Relaxed structures from a DFT study of these cases:
- tetrakis(dimethylamido)hafnium adsorbed on a full inhibitor layer of butylphosphonic acid (bound by BuPO3H2 + OH* → PC4H10O3* + H2O; 3.4 per nm²) on amorphous MoO3 with 4.1 OH per nm² (a model of molybdenum's native oxide)
- the reaction [C4H9O3P]H* + Hf(NMe2)4 → [C4H9O3P]Hf(NMe2)3* + HNMe2 (Hf(NMe2)4 = tetrakis(dimethylamido)hafnium) at a full inhibitor layer of butylphosphonic acid (bound by BuPO3H2 + OH* → PC4H10O3* + H2O; 3.4 per nm²) on amorphous MoO3 with 4.1 OH per nm² (a model of molybdenum's native oxide)
- tetrakis(dimethylamido)hafnium adsorbed on a full inhibitor layer of butylphosphonic acid (bound by BuPO3H2 + OH* → PC4H10O3* + H2O; 3.4 per nm²), less one molecule per cell, on amorphous MoO3 with 4.1 OH per nm² (a model of molybdenum's native oxide)
- the reaction [C4H9O3P]H* + Hf(NMe2)4 → [C4H9O3P]Hf(NMe2)3* + HNMe2 (Hf(NMe2)4 = tetrakis(dimethylamido)hafnium) at a full inhibitor layer of butylphosphonic acid (bound by BuPO3H2 + OH* → PC4H10O3* + H2O; 3.4 per nm²), less one molecule per cell, on amorphous MoO3 with 4.1 OH per nm² (a model of molybdenum's native oxide)
- the reaction Hf(NMe2)4 → Hf(NMe2)3* + NMe2* (Hf(NMe2)4 = tetrakis(dimethylamido)hafnium) at a full inhibitor layer of butylphosphonic acid (bound by BuPO3H2 + OH* → PC4H10O3* + H2O; 3.4 per nm²), less one molecule per cell, on amorphous MoO3 with 4.1 OH per nm² (a model of molybdenum's native oxide)
- the reaction O-H* + Hf(NMe2)4 → O-Hf(NMe2)3* + HNMe2 (Hf(NMe2)4 = tetrakis(dimethylamido)hafnium) at a full inhibitor layer of butylphosphonic acid (bound by BuPO3H2 + OH* → PC4H10O3* + H2O; 3.4 per nm²), less one molecule per cell, on amorphous MoO3 with 4.1 OH per nm² (a model of molybdenum's native oxide)

They can include metastable forms and reference structures, such as a clean host or a free molecule. Learned potentials proposed many of the starting structures, and made any amorphous part.

A slab (C28H75HfMo24N4O85P5), relaxed in r2SCAN+rVV10 with the first 43 atoms held:
222
Lattice="13 0 0 -6.5 11.2583 0 0 0 35" pbc="T T F"
O -2.151 4.494 6
O -0.95 9.185 7.228
O 8.567 1.091 7.396
Mo -2.117 4.834 7.626
O -1.539 6.527 7.747
O 6.435 5.624 7.984
O 9.152 5.327 8.115
O -0.499 4.087 8.322
O 10.257 3.019 8.429
O 5.813 8.746 8.506
O 2.169 2.164 8.592
O 3.189 4.625 8.637
Mo -1.074 8.255 8.609
O 0.763 7.199 8.722
Mo 8.963 1.84 8.828
O 2.924 8.847 8.979
O 7.749 3.328 9.081
Mo 7.602 5.463 9.164
O -2.623 8.65 9.317
O 4.824 2.537 9.488
Mo 2.947 3.269 9.6
O 0.022 9.267 9.84
O 9.829 0.616 9.915
O -0.38 1.605 9.936
O 7.693 7.056 9.885
Mo 1.635 8.255 9.87
Mo -0.291 3.282 9.985
O -5.095 9.765 10.029
O 7.378 1.193 10.089
Mo 6.277 8.704 10.109
O -2.503 11.09 10.23
Mo 6.331 2.698 10.397
O 1.331 3.843 10.587
O 6.424 4.612 10.554
O -1.199 6.78 10.633
O 5.244 7.024 10.683
O 5.21 9.742 10.908
Mo -3.538 9.984 10.949
O 9.081 5.018 10.977
O -1.529 3.874 11.064
O 2.178 7.141 11.236
O 3.85 4.557 11.278
O 2.118 9.838 11.312
O 2.976 2.073 11.472
Mo 9.041 0.247 11.648
O 9.07 2.426 11.704
Mo 4.925 5.74 11.878
O -2.674 8.63 12.016
O 6.024 2.475 12.066
Mo 9.64 4.032 12.294
Mo -1.496 7.242 12.253
O -4.126 10.896 12.337
O 7.197 8.255 12.5
O 10.338 0.166 12.691
O 0.186 7.663 12.789
O -2.169 5.791 12.949
O 7.584 0.514 12.956
O 1.46 5.098 13.012
Mo 2.771 1.639 13.142
O 6.143 5.116 13.084
O 3.841 6.495 13.106
Mo 1.881 6.711 13.105
O 4.647 0.725 13.309
O 0.9 1.982 13.329
O 11.102 3.081 13.459
O 8.573 4.369 13.603
Mo 6.233 1.189 13.952
O 3.407 2.966 13.961
O 2.51 8.371 14.241
Mo 7.12 8.396 14.225
Mo -0.518 2.532 14.415
O 6.444 2.872 14.64
O -1.629 8.185 14.613
O 6.105 9.821 14.672
O 2.613 0.432 14.884
O 6.512 6.863 14.896
O -4.281 8.524 14.949
Mo 6.474 4.784 14.968
O 1.195 6.573 15.06
H -0.108 8.855 15.317
O 6.293 0.297 15.412
O 12.11 1.118 15.436
O -0.002 3.794 15.391
P 1.785 7.927 15.524
O -2.919 5.976 15.62
O 5.018 4.841 15.783
O 3.566 10.503 15.819
O 0.671 8.944 15.914
Mo -2.58 7.744 15.996
O 7.711 4.805 16.22
O 10.235 3.246 16.256
Mo 5.17 10.576 16.308
Mo 2.296 0.573 16.616
H 3.813 7.989 16.673
O 2.005 2.216 16.838
O -2.904 9.696 16.81
C 2.813 7.65 16.941
H -0.342 10.854 16.893
Mo 9.703 4.67 16.988
H 2.869 6.558 17.006
O -5.692 11.012 16.974
O 5.427 9.063 17.087
O -1.43 7.623 17.229
H 6.313 2.345 17.386
H 1.077 4.849 17.539
O 8.871 7.048 17.589
H 5.896 7.671 17.68
O -0.624 10.495 17.782
H -0.07 2.619 17.906
O 11.284 0.321 18.003
H 9.633 1.092 18.034
O 8.679 1.328 17.97
P -2.143 10.304 18.009
O 3.648 0.433 18.099
O -2.095 5.098 18.099
O 6.376 6.95 18.177
H 2.361 9.328 18.233
C 2.39 8.235 18.289
C 6.349 2.386 18.481
H 4.504 3.458 18.541
O 8.611 3.848 18.473
H 1.373 7.908 18.528
C 1.043 5.02 18.617
P 7.804 7.426 18.597
H 5.903 4.494 18.696
H 5.979 1.425 18.841
H 0.132 5.582 18.828
O 7.819 8.952 18.823
P 8.088 2.46 18.88
H 1.899 5.633 18.899
C -0.045 2.746 18.99
C 5.489 3.532 19.015
H -1.018 3.188 19.24
H 2.031 3.195 19.178
H 3.618 6.72 19.19
H 6.944 9.44 19.208
H 1.082 0.928 19.284
H 4.311 8.322 19.251
H -2.758 8.477 19.343
C 1.078 3.702 19.37
C 3.375 7.773 19.366
P 11.841 0.19 19.477
C -2.243 9.414 19.554
C 0.164 1.39 19.659
H -1.214 9.149 19.804
O 5.858 10.069 19.784
H 1.212 10.98 19.862
H 7.842 5.547 20.021
C 8.071 6.607 20.163
O 8.385 2.235 20.35
O 10.69 0.633 20.383
H 9.139 6.668 20.398
H -3.972 10.34 20.445
C 5.334 3.492 20.53
H 1.046 3.883 20.454
H 3.443 4.553 20.642
H 0.321 1.497 20.742
H 9.838 4.383 20.701
H 0.595 9.576 20.733
C -2.92 10.177 20.693
H 4.921 2.515 20.819
H 4.859 5.582 20.798
C 2.872 7.945 20.79
C 0.745 10.661 20.793
H -0.254 11.127 20.849
H -2.469 11.168 20.809
H 1.917 7.43 20.937
H -1.518 2.764 20.967
H 6.321 3.547 20.999
H 6.166 7.237 20.962
H 2.738 8.999 21.04
C 4.449 4.606 21.064
H -1.633 5.138 21.197
C 7.215 7.212 21.277
H 7.495 8.258 21.439
C -2.439 4.464 21.51
H 3.585 7.532 21.509
N 11.076 3.122 21.828
H -3.227 8.408 21.874
N 1.543 11.009 21.941
Hf 9.444 1.3 21.975
C -2.81 9.413 22.006
H 4.705 10.03 21.972
H 4.36 4.564 22.153
H -1.752 9.274 22.257
H 10.065 4.877 22.389
H 7.124 5.374 22.382
H -0.023 3.842 22.462
C 7.344 6.431 22.577
H 6.566 1.701 22.665
C -0.825 3.18 22.805
H 8.387 6.466 22.914
H -4.59 10.25 22.911
H -0.432 2.177 22.967
H 1.171 9.229 23
C 4.822 10.29 23.021
C -3.529 10.124 23.143
C 1.097 10.32 23.126
H 5.902 10.338 23.24
N 10.667 0.28 23.348
H 0.041 10.545 23.349
H -3.107 11.119 23.311
N 8.4 2.435 23.4
H 6.472 3.307 23.41
H 5.386 6.924 23.356
C 6.956 2.32 23.474
H 4.418 9.464 23.63
C 6.431 6.961 23.672
H -1.195 3.56 23.757
H 6.666 8.001 23.908
H 1.697 10.61 23.989
H -3.454 9.567 24.079
H 8.377 4.365 24.254
H 6.638 1.871 24.429
C 8.846 3.378 24.393
H 9.926 3.518 24.362
H 6.524 6.378 24.591
C 10.864 0.577 24.746
H 11.935 0.665 24.992
H 10.367 1.5 25.035
H 8.584 3.051 25.413
H 3.97 11.028 25.385

A slab (C26H68HfMo24N3O85P5), relaxed in r2SCAN+rVV10 with the first 43 atoms held:
212
Lattice="13 0 0 -6.5 11.2583 0 0 0 35" pbc="T T F"
O -2.151 4.494 6
O -0.95 9.185 7.228
O 8.567 1.091 7.396
Mo -2.117 4.834 7.626
O -1.539 6.527 7.747
O 6.435 5.624 7.984
O 9.152 5.327 8.115
O -0.499 4.087 8.322
O 10.257 3.019 8.429
O 5.813 8.746 8.506
O 2.169 2.164 8.592
O 3.189 4.625 8.637
Mo -1.074 8.255 8.609
O 0.763 7.199 8.722
Mo 8.963 1.84 8.828
O 2.924 8.847 8.979
O 7.749 3.328 9.081
Mo 7.602 5.463 9.164
O -2.623 8.65 9.317
O 4.824 2.537 9.488
Mo 2.947 3.269 9.6
O 0.022 9.267 9.84
O 9.829 0.616 9.915
O -0.38 1.605 9.936
O 7.693 7.056 9.885
Mo 1.635 8.255 9.87
Mo -0.291 3.282 9.985
O -5.095 9.765 10.029
O 7.378 1.193 10.089
Mo 6.277 8.704 10.109
O -2.503 11.09 10.23
Mo 6.331 2.698 10.397
O 1.331 3.843 10.587
O 6.424 4.612 10.554
O -1.199 6.78 10.633
O 5.244 7.024 10.683
O 5.21 9.742 10.908
Mo -3.538 9.984 10.949
O 9.081 5.018 10.977
O -1.529 3.874 11.064
O 2.178 7.141 11.236
O 3.85 4.557 11.278
O 2.118 9.838 11.312
O 2.978 2.07 11.468
Mo 9.043 0.249 11.651
O 9.065 2.424 11.696
Mo 4.941 5.73 11.867
O -2.665 8.625 12.006
O 6.02 2.479 12.065
Mo 9.638 4.029 12.294
Mo -1.49 7.239 12.258
O -4.12 10.894 12.34
O 7.207 8.238 12.467
O 10.342 0.166 12.692
O 0.211 7.653 12.776
O -2.164 5.784 12.941
O 7.585 0.522 12.95
O 1.529 5.105 13.021
Mo 2.775 1.655 13.145
O 6.135 5.105 13.074
O 3.857 6.511 13.098
Mo 1.916 6.726 13.109
O 4.649 0.729 13.312
O 0.911 2.01 13.324
O 11.096 3.074 13.448
O 8.571 4.367 13.601
Mo 6.233 1.21 13.942
O 3.423 2.991 13.94
Mo 7.117 8.383 14.194
O 2.55 8.33 14.282
Mo -0.523 2.529 14.412
O 6.427 2.895 14.629
O -1.683 8.107 14.566
O 6.075 9.79 14.618
O 2.623 0.485 14.904
O 6.511 6.847 14.872
O -4.298 8.527 14.928
Mo 6.448 4.797 14.982
O 1.159 6.575 15.028
H -0.228 8.783 15.13
O 6.311 0.339 15.409
O 12.131 1.088 15.393
O -0.028 3.788 15.403
P 1.698 7.948 15.513
O -2.977 5.938 15.617
O 0.551 8.978 15.713
O 4.985 4.856 15.784
O 3.53 10.531 15.756
Mo -2.598 7.693 15.996
O 10.196 3.191 16.216
O 7.67 4.799 16.243
Mo 5.134 10.536 16.255
Mo 2.237 0.549 16.63
O -2.882 9.63 16.81
H -0.361 10.894 16.824
O 1.827 2.155 16.915
H 3.586 8.072 16.896
O -5.697 10.875 16.903
Mo 9.672 4.604 16.978
O 5.324 9.007 17.025
C 2.551 7.769 17.058
H 2.564 6.69 17.245
O -1.399 7.541 17.175
H 6.229 2.18 17.482
O 8.869 7.066 17.582
H 5.894 7.716 17.713
O -0.624 10.533 17.721
O 11.337 0.307 17.916
H 0.772 5.027 17.912
H 9.581 1.04 18.035
O 8.633 1.277 17.964
H 1.857 9.588 17.992
P -2.126 10.289 17.983
O 3.614 0.394 18.071
H -0.248 2.736 18.119
O -2.103 5.033 18.058
O 6.383 7.006 18.223
C 1.932 8.524 18.233
O 8.579 3.791 18.449
H 0.908 8.17 18.388
H 5.901 4.453 18.545
C 6.313 2.331 18.564
H 4.485 3.426 18.599
P 7.827 7.454 18.617
P 8.066 2.408 18.892
O -5.136 8.98 18.851
H 5.942 1.418 19.037
C 5.496 3.545 19.005
C 0.85 5.081 19.001
C -0.143 2.749 19.207
H 6.968 9.444 19.208
H 1.045 0.938 19.309
H 1.935 3.243 19.263
H 1.712 5.698 19.257
P 11.818 0.145 19.418
H -0.049 5.583 19.362
H -2.633 8.475 19.394
H 3.731 8.806 19.391
C 2.743 8.353 19.512
H -1.091 3.129 19.602
C 0.991 3.69 19.598
C -2.13 9.43 19.551
C 0.115 1.34 19.724
H 2.918 7.289 19.703
O 5.812 10.017 19.72
H -1.08 9.202 19.756
H 7.876 5.572 20.055
O 10.578 0.562 20.215
C 8.12 6.631 20.175
O 8.4 2.194 20.353
H 4.814 5.793 20.386
H -3.807 6.679 20.379
C 5.413 3.719 20.517
H 1.832 10.039 20.511
H -3.808 10.416 20.479
H -2.447 4.366 20.634
H 3.472 4.675 20.603
H 1.048 3.748 20.694
C 2.022 8.978 20.696
C -2.761 10.204 20.71
H 0.242 1.34 20.815
H -2.261 11.171 20.834
H 6.417 3.873 20.929
C 4.504 4.879 20.897
H 1.058 8.488 20.868
H 5.046 2.789 20.97
H 6.246 7.304 21.018
C 7.303 7.277 21.299
H 7.602 8.325 21.413
H 6.898 0.609 21.496
H 2.601 8.9 21.619
C -2.288 4.542 21.702
Hf 9.798 1.571 21.859
H -1.21 4.701 21.864
H -3.116 8.422 21.856
H 4.515 5.068 21.973
H -2.791 5.486 21.95
C -2.67 9.411 22.009
H -1.617 9.236 22.253
H 4.315 10.092 22.421
C 7.033 0.327 22.54
N 10.189 3.457 22.504
H 7.198 5.501 22.51
H 6.063 10.306 22.531
C 7.456 6.559 22.633
H 0.362 10.502 22.63
H 8.509 6.581 22.936
H -4.427 10.263 22.946
N 8.354 0.692 23.013
N 11.417 0.776 22.96
C 5.102 10.602 22.981
H 6.249 0.83 23.129
C -3.365 10.117 23.164
H 0.468 1.139 23.282
H -2.926 11.101 23.343
H 5.544 7.187 23.436
H -0.607 2.52 23.578
C -0.52 1.438 23.67
C 6.599 7.189 23.722
C 10.089 3.819 23.902
H 6.891 8.228 23.893
H 5.094 10.212 24.012
H 9.359 4.627 24.055
H -3.29 9.542 24.088
H -1.949 4.169 24.308
C 8.515 0.314 24.402
H 9.768 2.965 24.505
H 1.896 10.485 24.536
H -0.517 1.177 24.742
H 6.693 6.653 24.668
H 9.507 0.585 24.765
H 7.762 0.801 25.039

A slab (C16H42Mo24O83P4), relaxed in r2SCAN+rVV10 with the first 43 atoms held:
169
Lattice="13 0 0 -6.5 11.2583 0 0 0 30" pbc="T T F"
O -2.151 4.494 6
O -0.95 9.185 7.229
O 8.567 1.091 7.396
Mo -2.117 4.834 7.626
O -1.539 6.527 7.747
O 6.435 5.624 7.984
O 9.152 5.327 8.115
O -0.499 4.087 8.322
O 10.257 3.019 8.43
O 5.813 8.746 8.506
O 2.169 2.164 8.592
O 3.189 4.625 8.637
Mo -1.074 8.255 8.609
O 0.763 7.199 8.722
Mo 8.963 1.84 8.828
O 2.924 8.847 8.979
O 7.749 3.328 9.081
Mo 7.602 5.463 9.164
O -2.623 8.65 9.317
O 4.824 2.537 9.488
Mo 2.947 3.269 9.6
O 0.022 9.267 9.84
O 9.829 0.616 9.915
O -0.38 1.605 9.937
O 7.693 7.056 9.885
Mo 1.635 8.255 9.87
Mo -0.291 3.282 9.985
O -5.095 9.765 10.029
O 7.378 1.193 10.089
Mo 6.277 8.704 10.109
O -2.503 11.09 10.23
Mo 6.331 2.698 10.397
O 1.331 3.843 10.587
O 6.424 4.612 10.554
O -1.199 6.78 10.633
O 5.244 7.024 10.683
O 5.21 9.742 10.908
Mo -3.538 9.984 10.949
O 9.081 5.018 10.977
O -1.529 3.874 11.064
O 2.178 7.141 11.236
O 3.85 4.557 11.278
O 2.118 9.838 11.312
O 3.009 2.039 11.426
Mo 9.036 0.251 11.648
O 9.074 2.434 11.727
Mo 4.901 5.758 11.875
O -2.688 8.585 11.993
O 6.013 2.493 12.068
Mo 9.653 4.04 12.306
Mo -1.509 7.218 12.263
O 7.22 8.333 12.406
O -4.082 10.879 12.353
O 10.328 0.173 12.7
O 0.214 7.704 12.744
O 7.56 0.549 12.91
O -2.146 5.728 12.904
O 1.455 5.202 13.05
O 6.151 5.157 13.029
Mo 2.704 1.695 13.114
O 0.797 1.881 13.05
O 3.824 6.538 13.113
Mo 1.866 6.816 13.13
O 4.633 0.842 13.45
O 11.124 3.106 13.498
O 8.608 4.4 13.646
O 3.223 3.116 13.846
Mo 6.262 1.276 13.954
Mo 7.154 8.483 14.136
Mo -0.49 2.348 14.321
O 2.537 8.436 14.266
O -1.77 7.795 14.422
O 6.464 2.966 14.626
O 5.972 9.711 14.601
O 6.724 6.877 14.814
O 2.416 0.704 14.855
Mo 6.467 4.881 14.934
O -4.293 8.932 14.854
O 1.229 6.658 15.065
O 11.995 0.967 15.319
O 0.33 3.429 15.309
O 6.444 0.378 15.413
O 4.955 4.97 15.627
P 1.969 7.928 15.608
H -1.379 10.589 15.702
O -2.247 10.136 15.782
Mo -2.501 8.085 15.957
O 3.616 10.223 15.96
O -2.055 4.301 16.103
O 0.988 8.962 16.224
O 7.572 4.885 16.315
O -3.501 6.606 16.287
H 4.152 7.557 16.449
Mo 5.22 10.465 16.416
Mo -3.963 11.091 16.417
H 0.186 8.547 16.658
H 7.654 0.376 16.84
H 3.028 6.263 16.804
C 3.146 7.351 16.821
O -5.669 10.994 16.801
Mo 9.527 4.702 16.916
O 8.847 2.855 17.071
O -1.201 7.918 17.056
H 0.101 5.144 17.202
O 5.68 8.987 17.167
H 5.938 2.61 17.373
O -3.728 9.197 17.421
O 3.187 0.934 17.507
O 8.074 0.546 17.705
H -0.637 2.718 17.828
O 11.35 0.256 18
H 6.872 8.015 18.099
P 8.113 2.043 18.192
C 6.446 2.673 18.341
H 1.641 3.535 18.312
C 0.347 5.26 18.258
H 1.135 6.009 18.344
C 2.982 7.873 18.251
H 3.286 8.92 18.313
O 9.905 4.991 18.532
H 1.929 7.851 18.549
H 6.546 3.738 18.581
O 7.643 7.66 18.604
H -0.536 5.648 18.771
C -0.336 2.911 18.863
C 0.787 3.939 18.868
H 4.856 7.078 18.936
P -4.275 8.777 18.85
H 0.966 1.172 19.032
H 3.815 2.966 18.956
H -1.609 9.622 18.999
H 5.357 0.96 19.075
H 3.508 5.969 19.091
H -2.504 7.207 19.133
C 3.799 7.02 19.216
C 5.65 1.952 19.433
H -1.213 3.321 19.375
P 11.804 0.372 19.493
C 0.089 1.601 19.527
O 8.802 2.113 19.51
O -4.787 9.982 19.564
C -2.903 8.043 19.71
C 4.408 2.733 19.845
H 6.835 10.117 19.848
H 0.738 10.157 19.75
H 1.131 4.096 19.897
H -0.147 7.81 19.89
C -1.842 9.128 19.949
H 9.813 1.352 19.95
O 5.817 10.279 20.02
H 6.288 1.798 20.308
H 4.719 3.691 20.277
O 10.606 0.747 20.354
H 3.173 1.04 20.395
C -0.545 8.594 20.544
H 0.356 1.754 20.578
H -2.258 9.9 20.602
C 3.621 7.435 20.668
H -3.281 7.635 20.652
C 0.479 9.71 20.714
C 3.56 1.958 20.843
H 3.897 8.481 20.813
H 2.581 7.309 20.981
H 2.709 2.549 21.187
H 1.402 9.349 21.168
H 4.243 6.83 21.329
H 0.085 10.506 21.351
H -0.753 8.118 21.508
H 4.148 1.682 21.723

A slab (C24H66HfMo24N4O83P4), relaxed in r2SCAN+rVV10 with the first 43 atoms held:
206
Lattice="13 0 0 -6.5 11.2583 0 0 0 32.5" pbc="T T F"
O -2.151 4.494 6
O -0.95 9.185 7.229
O 8.567 1.091 7.396
Mo -2.117 4.834 7.626
O -1.539 6.527 7.747
O 6.435 5.624 7.984
O 9.152 5.327 8.115
O -0.499 4.087 8.322
O 10.257 3.019 8.43
O 5.813 8.746 8.506
O 2.169 2.164 8.592
O 3.189 4.625 8.637
Mo -1.074 8.255 8.609
O 0.763 7.199 8.722
Mo 8.963 1.84 8.828
O 2.924 8.847 8.979
O 7.749 3.328 9.081
Mo 7.602 5.463 9.164
O -2.623 8.65 9.317
O 4.824 2.537 9.488
Mo 2.947 3.269 9.6
O 0.022 9.267 9.84
O 9.829 0.616 9.915
O -0.38 1.605 9.937
O 7.693 7.056 9.885
Mo 1.635 8.255 9.87
Mo -0.291 3.282 9.985
O -5.095 9.765 10.029
O 7.378 1.193 10.089
Mo 6.277 8.704 10.109
O -2.503 11.09 10.23
Mo 6.331 2.698 10.397
O 1.331 3.843 10.587
O 6.424 4.612 10.554
O -1.199 6.78 10.633
O 5.244 7.024 10.683
O 5.21 9.742 10.908
Mo -3.538 9.984 10.949
O 9.081 5.018 10.977
O -1.529 3.874 11.064
O 2.178 7.141 11.236
O 3.85 4.557 11.278
O 2.118 9.838 11.312
O 2.987 2.057 11.499
Mo 9.016 0.255 11.641
O 9.099 2.438 11.646
Mo 4.949 5.73 11.847
O -2.669 8.615 11.985
O 5.988 2.476 12.061
Mo 9.728 4.001 12.254
Mo -1.475 7.253 12.263
O 7.133 8.163 12.302
O -4.084 10.866 12.38
O 10.331 0.201 12.663
O 0.236 7.681 12.772
O 7.563 0.599 12.914
O -2.136 5.793 12.935
O 1.535 5.119 12.98
O 6.215 5.118 13.043
O 3.865 6.509 13.074
Mo 1.913 6.733 13.117
Mo 2.757 1.683 13.179
O 0.898 1.877 13.301
O -1.683 3.106 13.296
O 4.583 0.758 13.496
O 8.831 4.188 13.744
O 3.323 3.089 13.906
Mo 6.224 1.261 13.974
Mo 7.022 8.41 14.016
O 5.972 9.858 14.323
O 2.572 8.238 14.404
Mo -0.448 2.56 14.458
O -1.703 8.078 14.52
O 6.271 2.963 14.654
O -4.378 8.599 14.653
O 6.391 6.934 14.794
Mo 6.246 4.892 14.936
O 1.086 6.519 15.031
O 0.456 3.714 15.286
H -0.144 8.858 15.268
O 3.39 10.684 15.26
O 6.46 0.353 15.389
O 2.538 0.907 15.385
O 12.286 1.059 15.407
O -3.23 6.054 15.51
P 1.695 7.815 15.605
O 4.772 5.033 15.709
O 10.944 3.451 15.759
Mo -2.681 7.778 15.942
O 0.612 8.909 15.894
Mo 4.941 10.538 15.871
O 7.521 4.91 16.16
Mo 9.53 4.315 16.26
O -2.862 9.732 16.428
O 8.525 2.631 16.606
H 7.652 0.109 16.707
O 4.987 9.01 16.671
Mo -4.087 11.021 16.717
O -5.721 10.431 16.765
H 3.554 7.281 16.934
H 5.756 2.126 17.051
O -1.523 7.476 17.133
C 2.507 7.495 17.158
O -4.252 7.719 17.404
O 11.003 0.272 17.542
H 4.001 3.892 17.52
H 2.051 6.556 17.486
O 8.059 0.367 17.559
H 0.301 1.632 17.599
H 5.963 8.289 17.671
H 2.703 9.544 17.829
H -0.383 9.649 17.849
P 7.961 1.908 17.862
H 1.048 4.157 17.851
O 9.865 4.696 17.857
C 6.225 2.293 18.027
H 6.318 4.468 18.013
H -1.279 3.408 18.221
C 2.339 8.591 18.213
H -1.363 11.084 18.156
O 2.787 0.364 18.368
O 6.401 7.73 18.378
H 1.273 8.731 18.385
C -0.018 1.71 18.641
C 5.853 3.659 18.578
C 4.342 3.841 18.557
H -0.613 5.856 18.63
H -2.413 8.965 18.596
C -0.873 10.237 18.622
H 5.819 1.539 18.705
P 7.929 7.829 18.674
P 11.686 0.512 18.89
C -0.501 3.124 18.931
C 0.64 4.121 18.868
H 4.488 5.962 18.898
H 3.861 2.958 18.985
H 8.018 5.526 19.044
O 8.692 2.199 19.137
H 2.884 5.304 19.207
H 0.832 1.448 19.268
C 3.947 5.101 19.295
C 0.162 5.491 19.305
H 0.965 6.228 19.322
N -1.874 9.418 19.332
H 6.63 10.138 19.343
H -0.124 10.592 19.325
H 4.101 8.303 19.423
H 9.79 1.554 19.54
H 1.453 3.773 19.517
H -0.358 7.954 19.469
C 3.015 8.304 19.549
O -4.767 9.122 19.468
O 5.701 10.419 19.477
H 6.229 3.743 19.604
C 8.17 6.386 19.7
O 10.664 1.013 19.909
H -0.961 3.163 19.922
H 2.743 7.308 19.904
H 9.224 6.333 19.988
C -1.193 8.33 20.055
H -1.883 7.507 20.225
H -0.262 5.449 20.313
H 2.79 10.349 20.259
H 4.182 5.031 20.363
Hf -3.539 10.72 20.431
H 6.214 6.158 20.544
C 2.61 9.33 20.601
H 1.546 9.241 20.838
H 3.228 2.595 20.935
C 7.236 6.297 20.905
H 6.493 1.013 21.047
H -0.835 8.687 21.019
N 4.38 0.829 21.08
H 4.96 2.857 21.116
H 1.334 2.327 21.199
H 7.678 4.22 21.257
N 1.267 0.223 21.422
C 4.124 2.213 21.42
H 7.233 7.236 21.466
H -3.55 7.622 21.495
H 3.171 9.19 21.528
H -0.619 10.661 21.483
C 5.694 0.471 21.577
H -0.235 1.676 21.686
C 0.852 1.557 21.799
C 7.617 5.15 21.834
H 7.125 9.506 21.814
H 5.882 10.746 22.027
H 8.627 5.323 22.225
N -3.189 9.569 22.168
C -6.052 10.526 22.155
C -3.323 8.158 22.409
H 4.002 2.341 22.509
H 5.792 0.727 22.643
H 5.624 4.809 22.615
H -2.407 7.725 22.843
H 1.086 1.762 22.856
C 6.635 4.994 22.986
H -4.134 7.954 23.128
H -5.829 10.567 23.232
H 3.52 0.068 23.307
C -2.96 10.244 23.427
H 6.908 4.162 23.638
H 6.598 5.9 23.596
H -1.988 9.962 23.863
H -3.726 9.963 24.167
